Compound; Method; Remark; Activation barrier from the separately adsorbed reactants [eV]
elementary step NH3* + I* → NH2* + HI* on Mo(321); RPBE//rev-vdW-DF2; -; 1.49
elementary step CCHCHCCHCHC* + O* → CCHCHCCHCC* + OH* on Rh(211); rev-vdW-DF2; this method missed its lab check; 1.42
the reaction cyclo[CCCH(O)CHCH]* + O* → cyclo[CCCCH(O)CH]* + OH* on Ru(10-15); RPBE//rev-vdW-DF2; -; 1.70
the reaction Ir(CH2CHCHCH2)* + O* → Ir* + CH2CHCH(CH2)O* on Ir(111); RPBE//rev-vdW-DF2; "the saddle is only one stage's, and another may be higher; a much lower path may exist; DFT didn't follow the whole path"; 2.28